DFT results

Formula	Symmetry	Case	Method	Remark	Electron affinity [eV]
α-lithium aluminate	R-3m	(11-20) facet, slab thickness = 4.2 Å	DFT-PBEsol	-	2.83
germanium disulfide (GeS2)	P42/nmc	two-dimensional structure, 1 monolayer	DFT (LDA)	-	4.50
Al3As2Bi	I-4m2	(100) facet, slab thickness = 10.4 Å	DFT-PBEsol	-	4.50
SnZnTe2	R3m	two-dimensional structure, 1 monolayer	PBE+D3(BJ)	doubtful	4.59